DFT results

Compound; Theory; Remark; Result
3C polytype of SiC containing 10^16.5 Al dopant atoms/cm³ after growth at 1350 °C in a 10^−1 bar hydrogen ambient with anion share 0.6; VASP (PBEsol with hybrid band edges); hydrogen from H2 or its compound with the anion, whichever gives it the lower chemical potential; "log10 hole carrier concentration (cm-3) 16.49; acceptor level E_A 0.0839 eV; log10 of the compensating charge concentration in cm⁻³ 13.72; supersaturation Δμ -0.974 eV"
GaAs incorporating 35% AlAs and 10^18.4 zinc atoms per cm³, grown at 800 °C with anion share 0.6 under a hydrogen pressure of 10^−1 bar and subsequently heat-treated at 400 °C; our DFT code (r2SCAN); -; "log10 hole carrier concentration (cm-3) 18.20; acceptor level E_A 0.0438 eV; supersaturation Δμ -0.901 eV"
GaP, doped with 10^16.7 cm⁻³ Zn, grown at 800 °C with anion share 0.5; VASP (PBEsol with hybrid band edges); -; "log10 hole carrier concentration (cm-3) 16.68; log10 of the compensating charge concentration in cm⁻³ 12.79; base-10 logarithm of the equilibrium solubility in cm⁻³ 19.60; supersaturation Δμ -1.06 eV"
InSe with 10^18.1 phosphorus dopant atoms per cubic centimetre, synthesized at 650 °C with the anion share set to 1; VASP (PBEsol with hybrid band edges); -; log10 hole carrier concentration (cm-3) 15.21
1500 °C-grown diamond (C) B-doped to 10^18.5 cm⁻³; our DFT code (r2SCAN); -; "log10 hole carrier concentration (cm-3) 17.26; acceptor level E_A 0.244 eV; base-10 logarithm of the equilibrium solubility in cm⁻³ 20.04; supersaturation Δμ -1.08 eV"
WS2 with 10^20.56 niobium dopant atoms per cubic centimetre, synthesized at 1050 °C with the anion share set to 0.8; VASP (PBEsol with hybrid band edges); -; "log10 hole carrier concentration (cm-3) 20.56; supersaturation Δμ 0.0666 eV"
GaAs grown in a hydrogen ambient (10^−1 bar, 720 °C, anion share 0.38) with Zn at a doping level of 10^17.85 cm⁻³ and given a post-growth anneal at 400 °C; VASP (PBEsol with hybrid band edges); -; "log10 hole carrier concentration (cm-3) 17.78; log10 of the compensating charge concentration in cm⁻³ 12.94; supersaturation Δμ -0.682 eV"
10% CdTe-alloyed ZnTe:As (N_As = 10^19.29 cm⁻³, T_growth = 1000 °C, anion share = 0.5); VASP (PBEsol with hybrid band edges); -; "log10 hole carrier concentration (cm-3) 19.27; acceptor level E_A 0.0519 eV; log10 of the compensating charge concentration in cm⁻³ 17.67; supersaturation Δμ 0.0583 eV"